Relaxed structures from a DFT study of the reaction O-H* + ZrCp(NMe2)3 → O-Zr(C5H5)(NMe2)2* + HNMe2 (first ligand exchange) on hydroxylated bixbyite In2O3(111), with 3.4 bridging OH per nm²

They can include metastable forms and reference structures, such as a clean host or a free molecule. Learned potentials proposed many of the starting structures, and made any amorphous part.

A slab (C11H35In48N3O78Zr), relaxed in r2SCAN+rVV10 with the first 49 atoms held:
176
Lattice="14.3236 0 0 -7.1618 12.4046 0 0 0 30" pbc="T T F"
H 4.276 0.312 6.001
H 11.913 3.546 6
H 5.291 8.563 6
H 0.086 6.326 6.257
H -1.729 9.163 6.256
H 1.632 9.319 6.257
O 4.125 0.157 6.938
O 12.12 3.493 6.937
O 5.232 8.755 6.94
O -0.043 6.332 7.211
O 1.694 9.202 7.21
O -1.659 9.272 7.21
O 3.449 5.996 7.622
O -3.697 6.417 7.621
O 0.241 12.394 7.621
O 8.838 3.029 7.812
O 5.363 3.233 7.812
O 7.277 6.14 7.812
O 10.528 0.131 7.859
O 2.008 3.218 7.858
O 8.942 9.053 7.859
In -1.904 5.331 8.169
In 3.492 8.091 8.17
In -1.595 11.385 8.169
In 3.666 1.933 8.328
In 7.031 1.986 8.265
In 10.812 2.209 8.328
In 9.084 5.096 8.264
In 5.364 5.319 8.264
In 7 8.26 8.328
In -0.003 8.269 8.389
In 1.7 5.216 8.525
In -3.497 8.32 8.525
In 1.79 11.269 8.525
In 0.347 2.245 8.673
In -5.394 10.978 8.673
In 5.04 11.583 8.672
O 1.87 0.644 8.817
O 12.826 1.298 8.816
O 6.782 10.46 8.818
O -0.257 4.351 9.133
O 3.517 10.007 9.134
O -3.268 10.448 9.133
O 5.279 0.783 9.196
O 11.002 4.181 9.196
O 5.197 7.437 9.195
O -1.653 7.294 9.305
O 1.667 7.327 9.305
O -0.021 10.185 9.306
O 5.473 4.948 10.317
O 8.71 5.177 10.331
O 7.345 2.177 10.358
O 3.474 2.349 10.494
O 7.465 8.199 10.527
O 10.536 1.816 10.559
O 1.934 4.9 10.676
O -3.886 8.274 10.696
O 1.936 11.647 10.711
O 0.294 2.02 10.838
O -5.55 11.136 10.829
O 5.245 11.647 10.841
In 2.065 0.87 11.126
In 6.888 10.184 11.13
In 5.442 1.274 11.207
In 12.543 1.343 11.158
In 10.497 4.009 11.199
In 5.575 7.061 11.201
In 0.011 4.143 11.305
In -3.542 10.33 11.308
In 3.548 10.342 11.342
In 7.169 4.1 11.364
In 3.808 4.227 11.41
In 0.192 10.52 11.406
In 1.768 6.971 11.476
In 8.915 6.967 11.471
In -2.045 7.392 11.462
In 8.776 1.162 11.606
O -0.271 6.251 11.771
O -1.921 3.383 11.934
O 5.186 9.043 11.894
O 1.769 9.113 11.932
O -1.579 9.542 11.927
O -3.25 12.393 11.898
O 10.816 5.894 12.092
O 3.744 6.436 12.073
O 6.897 0.024 12.242
O 5.559 3.057 12.315
O 8.904 3.263 12.402
O 7.007 6.013 12.378
O 12.676 0.942 13.299
O 1.665 0.999 13.265
O 7.194 10.481 13.259
O 3.316 4.09 13.423
O -4.002 10.219 13.397
O 0.287 3.95 13.473
O 9.039 7.449 13.5
O 3.675 10.675 13.513
O 9.098 0.754 13.693
O -1.906 7.514 13.674
O 1.496 7.002 13.828
In -0.33 6.024 13.968
In -3.698 12.356 14.042
In -1.66 3.043 14.092
In 2.183 9.097 14.098
In 5.419 9.42 14.058
In 0.047 0.006 14.168
In 3.499 6.05 14.283
In 10.676 6.272 14.278
In -2.15 9.471 14.269
In 5.191 3.237 14.386
In 8.72 9.308 14.425
In 7.181 0.095 14.488
In 10.939 0.163 14.507
In 1.903 2.939 14.451
In 8.988 2.958 14.488
In 7.289 6.281 14.453
O 3.91 8.078 14.611
O -1.881 11.503 14.645
O 7.007 2.286 14.729
O -1.984 5.019 14.768
O 8.983 5.052 14.913
O 5.46 5.277 14.881
O 0.781 10.374 14.886
O 3.69 1.844 14.992
O 10.932 2.271 15.037
O 6.943 8.308 15.047
O 0.067 1.951 15.384
O -5.462 11.426 15.371
O 5.637 11.479 15.37
O -3.841 8.398 15.494
O 2.193 4.776 15.678
H 0.147 8.11 15.66
H -0.06 1.96 16.338
H 5.725 11.358 16.32
H -5.402 11.559 16.323
C -0.62 8.223 16.413
H -3.596 8.42 16.434
H -1.16 10.428 16.382
O 2.892 11.719 16.37
H 2.346 4.763 16.627
H 9.13 1.395 16.732
H 4.52 9.855 16.743
N 7.356 0.211 16.759
H 5.564 1.359 16.823
C -1.167 9.469 16.892
H 4.526 8.107 16.962
Zr 1.194 10.525 17.039
H 7.647 2.279 17.144
H -0.898 6.146 17.121
H -1.841 12.05 17.119
H 3.332 12.114 17.131
C -1.147 7.196 17.199
C 6.006 0.473 17.295
C 8.175 1.326 17.255
N 2.678 9.081 17.311
C 4.118 9.046 17.35
H 2.269 7.014 17.574
C -2.052 9.149 17.955
C -2.03 7.765 18.14
C 2.146 7.977 18.096
H 8.397 1.185 18.323
H 1.077 8.094 18.296
H 6.057 0.666 18.372
H 4.491 9.167 18.383
H -2.636 9.861 18.521
H -2.58 7.221 18.895
H 2.657 7.906 19.067
N 1.083 10.868 19.11
H 3.151 10.516 19.347
H -0.969 11.212 19.39
C 2.272 10.777 19.937
C -0.038 11.224 19.949
H 2.477 11.735 20.442
H 0.082 12.221 20.404
H 2.16 10.022 20.73
H -0.144 10.507 20.777

A slab (C11H35In48N3O78Zr), relaxed in r2SCAN+rVV10 with the first 49 atoms held:
176
Lattice="14.3236 0 0 -7.1618 12.4046 0 0 0 30" pbc="T T F"
H 4.276 0.312 6.001
H 11.913 3.546 6
H 5.291 8.563 6
H 0.086 6.326 6.257
H -1.729 9.163 6.256
H 1.632 9.319 6.257
O 4.125 0.157 6.938
O 12.12 3.493 6.937
O 5.232 8.755 6.94
O -0.043 6.332 7.211
O 1.694 9.202 7.21
O -1.659 9.272 7.21
O 3.449 5.996 7.622
O -3.697 6.417 7.621
O 0.241 12.394 7.621
O 8.838 3.029 7.812
O 5.363 3.233 7.812
O 7.277 6.14 7.812
O 10.528 0.131 7.859
O 2.008 3.218 7.858
O 8.942 9.053 7.859
In -1.904 5.331 8.169
In 3.492 8.091 8.17
In -1.595 11.385 8.169
In 3.666 1.933 8.328
In 7.031 1.986 8.265
In 10.812 2.209 8.328
In 9.084 5.096 8.264
In 5.364 5.319 8.264
In 7 8.26 8.328
In -0.003 8.269 8.389
In 1.7 5.216 8.525
In -3.497 8.32 8.525
In 1.79 11.269 8.525
In 0.347 2.245 8.673
In -5.394 10.978 8.673
In 5.04 11.583 8.672
O 1.87 0.644 8.817
O 12.826 1.298 8.816
O 6.782 10.46 8.818
O -0.257 4.351 9.133
O 3.517 10.007 9.134
O -3.268 10.448 9.133
O 5.279 0.783 9.196
O 11.002 4.181 9.196
O 5.197 7.437 9.195
O -1.653 7.294 9.305
O 1.667 7.327 9.305
O -0.021 10.185 9.306
O 7.326 2.223 10.343
O 5.447 4.941 10.33
O 8.722 5.187 10.34
O 10.541 1.834 10.548
O 3.473 2.348 10.53
O 7.45 8.204 10.523
O 1.944 4.887 10.684
O -3.903 8.275 10.694
O 1.951 11.654 10.704
O 0.303 2.033 10.837
O -5.549 11.142 10.832
O 5.264 11.647 10.843
In 12.55 1.356 11.147
In 2.044 0.869 11.182
In 5.387 1.308 11.188
In 10.496 4.035 11.208
In 5.565 7.085 11.217
In 6.895 10.179 11.173
In 0.003 4.149 11.304
In -3.582 10.336 11.312
In 3.578 10.334 11.313
In 7.158 4.117 11.365
In 1.78 6.927 11.448
In 0.264 10.48 11.433
In 8.777 1.18 11.542
In 3.813 4.228 11.466
In 8.902 6.978 11.466
In -2.062 7.385 11.458
O -0.289 6.26 11.773
O 1.852 9.027 11.758
O -1.596 9.538 11.783
O -1.926 3.414 11.915
O 5.196 9.05 11.974
O -3.268 12.392 11.962
O 6.853 0.052 12.088
O 10.833 5.918 12.133
O 3.759 6.433 12.13
O 5.598 3.038 12.39
O 8.885 3.259 12.394
O 6.992 6.015 12.375
O 1.612 0.961 13.326
O 12.688 1 13.254
O 7.281 10.447 13.265
O 3.514 10.671 13.447
O 0.277 3.965 13.474
O 3.313 4.082 13.469
O 9.025 7.46 13.471
O -3.875 10.178 13.474
O 9.07 0.742 13.659
O 1.492 7.003 13.801
O -1.86 7.616 13.788
In 2.103 9.097 13.917
O 0.354 10.255 13.897
In -0.334 6.04 13.96
In -1.793 9.672 13.958
In -1.673 3.073 14.08
In -3.747 12.331 14.118
In 7.124 0.067 14.198
In 5.38 9.508 14.166
In 7.117 12.351 14.249
In 3.498 6.08 14.327
In 10.655 6.331 14.327
In 7.274 6.296 14.448
In 11 0.157 14.456
In 1.871 2.926 14.467
In 8.963 2.948 14.474
In 5.186 3.195 14.453
In 8.751 9.282 14.454
O -1.992 5.067 14.78
O 3.79 8.17 14.78
O -1.855 11.604 14.799
O 7.009 2.126 14.907
O 8.942 5.037 14.898
O 5.455 5.25 14.902
O 3.659 1.836 15.041
O 10.904 2.297 14.968
O 6.917 8.293 15.053
O 5.5 11.404 15.253
O 0.019 1.965 15.399
O -5.453 11.387 15.41
O 2.169 4.803 15.679
O -4.073 8.127 15.684
H 9.198 0.392 16.228
H -0.136 1.976 16.349
O 2.727 12.131 16.325
H 0.156 9.781 16.358
H -5.401 11.498 16.365
H 2.235 4.837 16.637
H -4.187 7.988 16.628
H 2.619 8.637 16.56
H 4.64 11.098 16.832
H 6.12 1.066 17.134
H 8.186 2.154 17.193
C 0.662 9.496 17.272
C 1.951 8.923 17.368
H 4.883 8.893 17.548
H 6.374 9.828 17.604
H -1.206 11.797 17.643
C 6.378 0.354 17.93
N 4.6 10.96 17.856
H 6.355 12.143 17.9
N 7.815 0.273 18.108
H 11.993 0.635 18.074
C 8.38 1.616 18.137
C 5.378 9.724 18.051
H 9.463 1.601 18.308
Zr 2.171 11.27 18.271
C 5.355 12.124 18.353
C 0.187 9.718 18.59
C 2.258 8.782 18.747
H 5.878 0.698 18.849
H 7.939 2.226 18.938
H -0.761 10.154 18.861
H 3.175 8.379 19.149
H 5.491 9.493 19.111
H 5.449 12.088 19.436
C 1.166 9.261 19.497
N 2.71 11.849 20.21
H 4.192 10.362 20.398
H 8.327 0.833 20.548
H 1.104 9.308 20.574
C 3.627 11.066 21.009
C 9.096 0.292 21.093
H 4.352 11.701 21.543
H 9.735 1.025 21.61
H 3.097 10.481 21.78
H 1.434 12.105 21.878

A slab (C11H35In48N3O78Zr), relaxed in r2SCAN+rVV10 with the first 49 atoms held:
176
Lattice="14.3236 0 0 -7.1618 12.4046 0 0 0 30" pbc="T T F"
H 4.276 0.312 6.001
H 11.913 3.546 6
H 5.291 8.563 6
H 0.086 6.326 6.257
H -1.729 9.163 6.256
H 1.632 9.319 6.257
O 4.125 0.157 6.938
O 12.12 3.493 6.937
O 5.232 8.755 6.94
O -0.043 6.332 7.211
O 1.694 9.202 7.21
O -1.659 9.272 7.21
O 3.449 5.996 7.622
O -3.697 6.417 7.621
O 0.241 12.394 7.621
O 8.838 3.029 7.812
O 5.363 3.233 7.812
O 7.277 6.14 7.812
O 10.528 0.131 7.859
O 2.008 3.218 7.858
O 8.942 9.053 7.859
In -1.904 5.331 8.169
In 3.492 8.091 8.17
In -1.595 11.385 8.169
In 3.666 1.933 8.328
In 7.031 1.986 8.265
In 10.812 2.209 8.328
In 9.084 5.096 8.264
In 5.364 5.319 8.264
In 7 8.26 8.328
In -0.003 8.269 8.389
In 1.7 5.216 8.525
In -3.497 8.32 8.525
In 1.79 11.269 8.525
In 0.347 2.245 8.673
In -5.394 10.978 8.673
In 5.04 11.583 8.672
O 1.87 0.644 8.817
O 12.826 1.298 8.816
O 6.782 10.46 8.818
O -0.257 4.351 9.133
O 3.517 10.007 9.134
O -3.268 10.448 9.133
O 5.279 0.783 9.196
O 11.002 4.181 9.196
O 5.197 7.437 9.195
O -1.653 7.294 9.305
O 1.667 7.327 9.305
O -0.021 10.185 9.306
O 7.265 2.266 10.349
O 8.696 5.194 10.332
O 5.408 4.942 10.351
O 10.544 1.844 10.527
O 7.45 8.2 10.517
O 3.481 2.365 10.581
O 1.964 4.883 10.726
O -3.905 8.252 10.675
O 1.944 11.655 10.684
O 0.298 2.033 10.835
O -5.555 11.099 10.824
O 5.267 11.657 10.839
In 2.06 0.83 11.092
In 6.883 10.175 11.139
In 5.388 1.335 11.24
In 12.539 1.352 11.164
In 10.489 4.041 11.202
In 5.561 7.067 11.198
In 0.003 4.147 11.3
In -3.567 10.294 11.28
In 3.57 10.351 11.299
In 7.116 4.135 11.41
In 8.902 6.97 11.449
In -2.053 7.376 11.445
In 0.256 10.503 11.449
In 8.738 1.208 11.458
In 1.807 6.933 11.464
In 3.82 4.226 11.61
O -0.266 6.259 11.783
O 1.893 9.024 11.775
O -1.592 9.502 11.765
O -1.927 3.396 11.941
O 5.187 9.041 11.912
O -3.26 12.332 11.87
O 6.851 0.07 12.13
O 10.855 5.917 12.124
O 3.777 6.427 12.181
O 8.873 3.325 12.365
O 6.973 6.038 12.393
O 5.538 3.105 12.515
O 1.571 0.848 13.176
O 12.644 0.958 13.309
O 7.191 10.471 13.272
O 9.039 7.471 13.446
O 3.62 10.72 13.438
O 9.116 0.853 13.461
O 0.289 3.934 13.493
O -3.864 10.125 13.452
O 3.263 4.195 13.699
O -1.864 7.604 13.801
O 0.367 10.232 13.765
In -0.339 6.051 13.944
O 1.494 7.006 13.917
In -1.734 9.655 13.949
In 2.11 9.159 13.95
In -3.668 12.206 14.003
In -1.698 3.052 14.102
In 5.393 9.462 14.063
In 1.883 2.717 14.187
In 7.127 12.364 14.195
In 7.304 0.026 14.321
In -3.655 6.329 14.322
In 8.963 2.94 14.432
In 3.592 6.202 14.379
In 7.333 6.309 14.442
In 10.824 0.188 14.454
In 8.764 9.278 14.453
O 3.66 1.708 14.677
In 5.187 3.209 14.734
O 3.813 8.271 14.71
O -1.971 5.047 14.773
O -1.782 11.56 14.784
O 7.068 2.127 14.902
O 8.995 5.037 14.852
O 10.894 2.27 15.035
O 6.933 8.328 15.013
O 5.543 5.379 15.105
O 0.12 1.903 15.355
O -5.496 11.374 15.362
O 5.465 11.473 15.385
O -4.12 8.088 15.698
O 1.933 11.85 15.662
H 0.114 1.917 16.319
H 5.536 11.302 16.331
H -5.381 11.485 16.312
O 3.122 5.489 16.351
H -4.248 7.927 16.638
H 1.888 11.919 16.62
H 2.516 3.445 16.739
H 2.385 5.966 16.738
H 7.762 4.368 16.793
H 2.536 8.291 16.77
H 5.193 1.162 16.936
H 3.061 1.746 16.869
H 7.597 7.068 16.916
H 4.594 9.475 16.91
N 4.603 3.204 17.02
C 3.21 2.765 17.238
H 6.494 2.284 17.322
H 6.079 8.647 17.363
C 5.438 2.082 17.487
C 7.407 4.946 17.632
Zr 4.915 5.525 17.672
C 7.335 6.358 17.689
N 4.292 7.577 17.723
C 5.047 8.807 17.665
C 2.892 7.946 17.758
H 2.251 7.132 18.106
H 2.949 2.782 18.301
H 2.72 8.778 18.46
H 5.279 1.863 18.553
H 5.025 9.357 18.625
C 6.97 4.444 18.879
C 6.849 6.714 18.971
H 6.901 3.406 19.158
H 6.664 7.713 19.33
N 3.781 5.184 19.459
H 4.392 3.171 19.608
C 6.638 5.535 19.701
H 3.339 7.186 19.957
C 3.917 3.95 20.198
C 3.355 6.197 20.401
H 2.942 3.567 20.542
H 6.25 5.478 20.707
H 2.356 5.975 20.81
H 4.529 4.09 21.106
H 4.037 6.239 21.269

A slab (C11H35In48N3O78Zr), relaxed in r2SCAN+rVV10 with the first 49 atoms held:
176
Lattice="14.3236 0 0 -7.1618 12.4046 0 0 0 30" pbc="T T F"
H 4.276 0.312 6.001
H 11.913 3.546 6
H 5.291 8.563 6
H 0.086 6.326 6.257
H -1.729 9.163 6.256
H 1.632 9.319 6.257
O 4.125 0.157 6.938
O 12.12 3.493 6.937
O 5.232 8.755 6.94
O -0.043 6.332 7.211
O 1.694 9.202 7.21
O -1.659 9.272 7.21
O 3.449 5.996 7.622
O -3.696 6.416 7.621
O 0.241 12.394 7.621
O 8.838 3.029 7.812
O 5.363 3.233 7.812
O 7.277 6.14 7.812
O 10.528 0.13 7.859
O 2.008 3.218 7.858
O 8.942 9.052 7.859
In -1.904 5.331 8.169
In 3.492 8.091 8.17
In -1.595 11.385 8.169
In 3.666 1.933 8.328
In 7.031 1.986 8.265
In 10.812 2.209 8.328
In 9.084 5.096 8.264
In 5.364 5.319 8.264
In 7 8.26 8.328
In -0.003 8.269 8.389
In 1.7 5.216 8.525
In -3.497 8.32 8.525
In 1.79 11.269 8.525
In 0.347 2.245 8.673
In -5.394 10.978 8.673
In 5.04 11.583 8.672
O 1.87 0.644 8.817
O 12.826 1.298 8.816
O 6.782 10.46 8.818
O -0.257 4.351 9.133
O 3.517 10.007 9.134
O -3.268 10.448 9.133
O 5.279 0.783 9.196
O 11.002 4.181 9.196
O 5.198 7.437 9.195
O -1.653 7.294 9.305
O 1.667 7.327 9.305
O -0.021 10.185 9.306
O 7.314 2.243 10.329
O 5.445 4.946 10.329
O 8.72 5.214 10.329
O 10.55 1.846 10.524
O 3.483 2.342 10.524
O 7.445 8.215 10.525
O 1.941 4.883 10.69
O -3.906 8.278 10.69
O 1.957 11.645 10.69
O 0.293 2.024 10.845
O -5.558 11.135 10.845
O 5.257 11.647 10.845
In 2.06 0.869 11.163
In 5.416 1.278 11.207
In 12.537 1.35 11.163
In 10.505 4.052 11.207
In 5.558 7.072 11.207
In 6.882 10.183 11.163
In 0.001 4.14 11.314
In -3.579 10.33 11.313
In 3.571 10.336 11.314
In 7.16 4.135 11.362
In 8.763 1.199 11.464
In 3.816 4.214 11.464
In 1.785 6.925 11.455
In 8.9 6.99 11.465
In -2.059 7.392 11.455
In 0.267 10.488 11.456
O -0.293 6.256 11.778
O 1.885 9.023 11.778
O -1.6 9.526 11.778
O -1.931 3.395 11.948
O 5.182 9.036 11.947
O -3.259 12.376 11.947
O 6.877 0.046 12.139
O 10.841 5.934 12.139
O 3.76 6.423 12.138
O 5.602 3.039 12.375
O 8.887 3.333 12.375
O 6.99 6.031 12.376
O 1.661 0.976 13.292
O 12.645 0.952 13.292
O 7.172 10.474 13.292
O 9.137 0.847 13.465
O 0.271 3.958 13.492
O 3.324 4.066 13.465
O 9.018 7.49 13.467
O -3.871 10.187 13.489
O 3.591 10.66 13.491
O 1.49 6.973 13.821
O -1.868 7.624 13.82
O 0.373 10.207 13.821
In -0.355 6.033 13.956
In 2.11 9.079 13.956
In -1.763 9.692 13.957
In -1.677 3.044 14.112
In 5.36 9.431 14.112
In -3.689 12.332 14.11
In 7.16 12.403 14.199
In 7.332 0.005 14.33
In 3.498 6.049 14.33
In 10.649 6.348 14.331
In 8.965 2.953 14.444
In 5.235 3.161 14.444
In 7.28 6.289 14.445
In 10.849 0.176 14.461
In 1.888 2.918 14.462
In 8.743 9.309 14.462
O -2.006 5.048 14.792
O 3.789 8.143 14.791
O -1.79 11.614 14.791
O 7.056 2.12 14.902
O 8.956 5.051 14.902
O 5.468 5.231 14.902
O 3.683 1.833 15.042
O 10.891 2.272 15.044
O 6.906 8.298 15.045
O 0.055 1.928 15.376
O -5.521 11.39 15.37
O 5.458 11.487 15.371
O 2.201 4.769 15.73
O -4.128 8.115 15.725
O 1.923 11.929 15.731
H -5.559 11.526 16.347
H 5.588 11.451 16.348
H -0.041 1.827 16.351
H 2.516 4.675 16.634
H -4.345 7.903 16.638
H 1.842 12.263 16.63
H 3.627 0.045 17.189
H -1.818 3.148 17.195
H 5.29 9.245 17.21
H 2.481 1.334 17.484
H 11.927 1.521 17.477
H 6.992 9.546 17.481
H 0.508 3.708 17.684
H -4.119 10.164 17.69
H 3.658 11.043 17.683
C 2.893 0.42 17.913
C 12.519 2.324 17.919
C 6.003 9.677 17.924
N -0.437 1.888 18.2
N 5.714 11.087 18.173
N -5.317 11.838 18.165
C 0.388 3.037 18.547
C -4.72 10.559 18.522
C 4.314 11.257 18.538
H 3.444 0.671 18.832
H 12.015 2.684 18.828
H 5.94 9.082 18.848
H -5.488 9.817 18.755
H 1.385 2.726 18.869
H 4.113 12.281 18.864
Zr 7.149 12.39 18.939
H -0.063 3.626 19.359
H -4.057 10.649 19.396
H 4.023 10.58 19.354
H 8.139 10.26 21.14
C 1.201 0.073 21.189
H 2.274 0.205 21.179
C 13.276 0.499 21.213
H 12.331 1.022 21.232
C 0.235 1.101 21.22
H 0.435 2.161 21.243
H 5.508 10.761 21.176
C 7.68 11.238 21.166
C 6.293 11.502 21.187

A slab (C9H28In48N2O78Zr), relaxed in r2SCAN+rVV10 with the first 49 atoms held:
166
Lattice="14.3236 0 0 -7.1618 12.4046 0 0 0 30" pbc="T T F"
H 4.276 0.312 6.001
H 11.913 3.546 6
H 5.291 8.563 6
H 0.086 6.326 6.257
H -1.729 9.163 6.256
H 1.632 9.319 6.257
O 4.125 0.157 6.938
O 12.12 3.493 6.937
O 5.232 8.755 6.94
O -0.043 6.332 7.211
O 1.694 9.202 7.21
O -1.659 9.272 7.21
O 3.449 5.996 7.622
O -3.697 6.417 7.621
O 0.241 12.394 7.621
O 8.838 3.029 7.812
O 5.363 3.233 7.812
O 7.277 6.14 7.812
O 10.528 0.131 7.859
O 2.008 3.218 7.858
O 8.942 9.053 7.859
In -1.904 5.331 8.169
In 3.492 8.091 8.17
In -1.595 11.385 8.169
In 3.666 1.933 8.328
In 7.031 1.986 8.265
In 10.812 2.209 8.328
In 9.084 5.096 8.264
In 5.364 5.319 8.264
In 7 8.26 8.328
In -0.003 8.269 8.389
In 1.7 5.216 8.525
In -3.497 8.32 8.525
In 1.79 11.269 8.525
In 0.347 2.245 8.673
In -5.394 10.978 8.673
In 5.04 11.583 8.672
O 1.87 0.644 8.817
O 12.826 1.298 8.816
O 6.782 10.46 8.818
O -0.257 4.351 9.133
O 3.517 10.007 9.134
O -3.268 10.448 9.133
O 5.279 0.783 9.196
O 11.002 4.181 9.196
O 5.197 7.437 9.195
O -1.653 7.294 9.305
O 1.667 7.327 9.305
O -0.021 10.185 9.306
O 7.279 2.261 10.344
O 5.426 4.936 10.346
O 8.705 5.2 10.328
O 10.54 1.841 10.509
O 3.476 2.353 10.549
O 7.459 8.218 10.513
O 1.951 4.877 10.706
O -3.902 8.28 10.687
O 1.956 11.636 10.685
O 0.288 2.023 10.842
O -5.557 11.132 10.841
O 5.259 11.642 10.838
In 2.051 0.864 11.153
In 5.401 1.312 11.227
In 12.526 1.344 11.156
In 10.492 4.051 11.199
In 5.589 7.071 11.187
In 6.886 10.184 11.155
In -0.004 4.142 11.307
In -3.575 10.333 11.307
In 3.574 10.331 11.312
In 8.749 1.198 11.443
In 7.129 4.131 11.407
In 1.783 6.926 11.435
In 3.814 4.205 11.55
In 8.912 6.982 11.451
In -2.053 7.397 11.455
In 0.265 10.488 11.451
O -0.272 6.272 11.785
O 1.888 9.01 11.79
O -1.603 9.529 11.776
O -1.942 3.386 11.935
O 5.199 9.03 11.941
O -3.269 12.381 11.939
O 6.866 0.048 12.114
O 10.851 5.933 12.126
O 3.767 6.453 12.091
O 8.884 3.328 12.362
O 7.016 6.052 12.363
O 5.54 3.064 12.473
O 1.617 0.95 13.283
O 12.62 0.922 13.278
O 7.188 10.483 13.289
O 9.157 0.819 13.423
O 0.255 3.959 13.465
O 9.041 7.5 13.454
O -3.87 10.197 13.487
O 3.612 10.66 13.472
O 3.278 4.17 13.599
O -1.848 7.623 13.807
O 0.37 10.206 13.794
O 1.526 6.954 13.914
In -0.34 6.032 13.956
In 2.11 9.108 13.968
In -1.76 9.687 13.959
In -1.704 3.05 14.098
In 5.384 9.44 14.1
In -3.673 12.319 14.095
In 3.621 6.172 14.219
In 7.128 12.391 14.193
In 7.344 0.007 14.294
In -3.657 6.35 14.325
In 10.839 0.172 14.444
In 1.839 2.86 14.404
In 8.989 2.955 14.425
In 7.326 6.326 14.434
In 8.762 9.307 14.464
In 5.242 3.185 14.656
O 7.111 2.106 14.789
O -2.002 5.054 14.769
O 5.492 5.349 14.819
O 3.804 8.199 14.79
O -1.77 11.609 14.782
O 8.976 5.057 14.882
O 3.623 1.774 15.03
O 10.89 2.263 15.035
O 6.93 8.327 15.046
O -0.104 1.911 15.329
O -5.52 11.386 15.399
O 5.457 11.442 15.39
O -4.097 8.129 15.694
O 1.94 11.883 15.675
O 2.039 4.022 16.149
H -0.161 2.031 16.282
H 5.539 11.335 16.344
H -5.444 11.455 16.356
H -4.213 7.986 16.638
H 1.883 12.046 16.621
H 5.28 1.034 16.873
N 5.273 3.149 17.014
H 2.351 6.372 16.96
H 6.872 1.763 17.085
H 7.2 4.043 17.056
H 1.254 0.883 17.219
H 5.846 5.167 17.285
C 5.822 1.83 17.384
C 6.208 4.167 17.516
Zr 3.126 3.466 17.587
H 3.812 7.187 17.562
C 2.954 6.562 17.851
C 1.694 1.353 18.086
H 3.645 0.3 18.258
N 3.379 5.31 18.449
H 5.766 1.67 18.469
C 2.966 1.055 18.622
H 6.343 4.077 18.603
H 2.341 7.152 18.551
H 0.187 2.899 18.655
C 1.138 2.417 18.831
H 4.927 6.178 19.594
C 3.191 1.924 19.715
C 4.037 5.543 19.715
C 2.066 2.769 19.84
H 4.366 4.605 20.169
H 4.076 1.946 20.334
H 3.371 6.049 20.431
H 1.936 3.554 20.569
